Calculated properties

| Compound | Space group | Case | Method | Remark | Result |
|---|---|---|---|---|---|
| alpha-quartz SiO2 | P3221 | N on O's site next to N on O's site, charge +1, spin 1/2, about C1 symmetry, nucleus: O with 2 Si at 1.59 to 1.63 Å, 2.74 Å from the atom with the most spin | PBEsol on HSE06 geometries | - | ¹⁷O isotropic hyperfine coupling constant -5.52 MHz; electron–nuclear dipolar coupling constant T for ¹⁷O (A∥ = A_iso + 2T) -2.84 MHz; ¹⁷O quadrupole coupling constant -5.08 MHz; net spin within the atom's Voronoi cell 0.017 electrons |
| monoclinic hafnia | - | point defect As_Hf, charge 0, spin 1/2, about C1 symmetry, nucleus: O with 1 As at 1.79 Å and 2 Hf at 2.13 to 2.18 Å, 1.79 Å from the atom with the most spin | PBEsol on HSE06 geometries | this charge is never the stable one | ¹⁷O isotropic hyperfine coupling constant -24.4 MHz; electron–nuclear dipolar coupling constant T for ¹⁷O (A∥ = A_iso + 2T) -14.4 MHz; ¹⁷O quadrupole coupling constant -5.69 MHz; net spin within the atom's Voronoi cell 0.084 electrons |
| InGaZnO4 (IGZO) | P2/m, monoclinic | point defect V_Ga, Ga and Zn ordered in rows, charge 0, spin 1/2, about C1 symmetry, nucleus: O with 1 O at 1.32 Å and 1 In at 2.34 Å, part of the defect and with the most spin | r2SCAN on HSE06 geometries | the state is in doubt; in a test radical the isotropic part was over 25% off the all-electron value | ¹⁷O isotropic hyperfine coupling constant -76.3 MHz; electron–nuclear dipolar coupling constant T for ¹⁷O (A∥ = A_iso + 2T) -85.4 MHz |
| alpha-aluminum oxide | R-3c, rhombohedral | H_i-V_Al pair, charge 0, spin 1, about C1 symmetry, nucleus: O with 3 Al at 1.87 to 1.99 Å, with the most spin | HSE06 hybrid DFT | the ground state is unsure | ¹⁷O isotropic hyperfine coupling constant -26.4 MHz; electron–nuclear dipolar coupling constant T for ¹⁷O (A∥ = A_iso + 2T) -62.1 MHz; ¹⁷O quadrupole coupling constant -13.1 MHz; quadrupolar asymmetry parameter ηQ 0.19; net spin within the atom's Voronoi cell 0.802 electrons; local s-channel spin population (PAW-sphere projection) 0.012 electrons |